Simulation summary

HSE06 run on Pd3Se2 [Cmcm], S substituting for Se (8-fold site), 1 in 12 finished: mean density of states in a window of roughly ±0.4 eV centred on EF = 0.456 states/eV per atom
TM run on ordered Hf0.25Zr0.5Ti0.25Si2 [#38], Nb-on-Zr substitution (Nb(Zr)), 1 in 8 finished: mean density of states in a window of roughly ±0.4 eV centred on EF = 0.308 states/eV per atom
PBEsol run on AlGa4Pd [#140], Cd-on-Al substitution (Cd(Al)), 12.5% Cd finished: mean density of states in a window of roughly ±0.4 eV centred on EF = 0.267 states/eV per atom
r2SCAN+D3(BJ)-ATM run on AlV2N [#194], neutral missing vanadium atom (Va(V)), 32-atom cell finished: mean density of states in a window of roughly ±0.4 eV centred on EF = 0.590 states/eV per atom
r2SCAN+SOC run on Zr2HfAl4C6 [#160], Cd-on-Al substitution (Cd(Al)) (site 2 of 4), 1 in 16 finished: mean density of states in a window of roughly ±0.4 eV centred on EF = 0.163 states/eV per atom
WC run on L12 Co3Ta finished: mean density of states in a window of roughly ±0.4 eV centred on EF = 1.077 states/eV per atom
r2SCAN run on Hf2MnIr [P4/mmm] finished: mean density of states in a window of roughly ±0.4 eV centred on EF = 0.318 states/eV per atom
r2SCAN run on InAu2Ba [#166], Sr-on-Ba substitution (Sr(Ba)), 1 in 8 finished: mean density of states in a window of roughly ±0.4 eV centred on EF = 0.510 states/eV per atom
MS0 run on Ti8C3N4 [#12], P-on-C substitution (P(C)) (site 2 of 2), 1 in 6 finished: mean density of states in a window of roughly ±0.4 eV centred on EF = 0.356 states/eV per atom
PBEsol run on AuPt2Sc3 [#123], Pd-on-Pt substitution (Pd(Pt)), 1 in 8 finished: mean density of states in a window of roughly ±0.4 eV centred on EF = 0.677 states/eV per atom
r2SCAN run on Co3MnHf2 [#194], Zr-on-Hf substitution (Zr(Hf)), 1 in 12 (remark: not the ground state) finished: mean density of states in a window of roughly ±0.4 eV centred on EF = 0.894 states/eV per atom, near-EF spin polarization = -26.54 %, total spin magnetic moment of the cell = 30.25 μ_B, highest spin moment of any atom = 2.904 μ_B
r2SCAN run on Ca2TiPt3Si4 [C222], Pd substituting for Pt (4-fold site), 1 in 9 finished: mean density of states in a window of roughly ±0.4 eV centred on EF = 0.453 states/eV per atom
BEEF-vdW run on CuNiCoTi [#47], Pt-on-Ni substitution (Pt(Ni)), 1 in 8 finished: mean density of states in a window of roughly ±0.4 eV centred on EF = 0.455 states/eV per atom
HSE06 run on V2Ta4C3 [#156] finished: mean density of states in a window of roughly ±0.4 eV centred on EF = 0.274 states/eV per atom
rev-vdW-DF2 run on Sn5Se6 [#12] finished: mean density of states in a window of roughly ±0.4 eV centred on EF = 0.458 states/eV per atom, shear modulus (VRH average) = 17.96 GPa, Young's modulus (Voigt–Reuss–Hill average) = 46.06 GPa, ν_VRH = 0.282
PBEsol run on ZrTiF6 [R-3m], Nb substituting for Zr, 1 in 4 finished: mean density of states in a window of roughly ±0.4 eV centred on EF = 0.520 states/eV per atom, near-EF spin polarization = 8.07 %, total spin magnetic moment of the cell = 1.239 μ_B, highest spin moment of any atom = 1.173 μ_B